Compound; Space group; Theory; Result
NTe3Y3; P2_1/c; hybrid DFT (HSE06); "calculated minimum direct energy gap 1.82 eV; calculated E_g (with SOC) 1.60 eV; calculated SOC-corrected minimum direct gap 1.64 eV"
Cr(SO4)F; P-1; hybrid DFT (HSE06); calculated minimum direct energy gap 4.81 eV